Calculated properties

CaPt2GaSi [I4mm] was studied in PBEsol (remark: without LO-TO splitting), where its maximum zone-center phonon frequency (no LO-TO splitting) equals 382 cm^-1.
Within r²SCAN, CN [Pnnm] (+1% biaxial strain in the (010) plane, other dimensions held) is found to have a mean nearest-neighbour (NN) spacing of 1.439 Å, a minimum first-shell coordination distance d_min of N of 1.439 Å and a distance from nitrogen to the furthest atom in its first coordination sphere of 1.489 Å.
Mg3Ir2RhAl3 [P-62m] was studied in PBEsol, where its intrinsic resistivity at 300 K equals 16.4 μΩ-cm.
Within AM05, Cd3HgS3Se [Pm] is found to have a mean atomic volume of 26.1 Å³/atom.
Cu2PbTe3 [Imm2] was studied in r²SCAN, where its crystallographic density D_x equals 6.663 g/cm³, its mean nearest-neighbour (NN) spacing equals 2.627 Å, its length of lattice vector a equals 4.358 Å, its b lattice parameter equals 13.28 Å, its lattice parameter c equals 6.175 Å and its mean distance d_avg of the 4 nearest atoms from the Pb site equals 2.971 Å.
Within HSE06+BSE, Ga2AlN3 [I-4m2] ((110)-plane biaxial strain: -2.25%) is found to have an index of refraction at 589 nm (excitons included) of 2.340.
Within r²SCAN, perovskite LaLuO3 ((001)-plane biaxial strain: +2%) is found to have a low-frequency dielectric constant of 32.7. Measurements on unstrained LaLuO3 (perovskite, Pnma) find a static permittivity of 22 (single crystal).
Within r²SCAN, NbMo7 [I4/mmm] is found to have a density of states within about 0.2 eV of the Fermi energy of 0.528 states/eV per atom.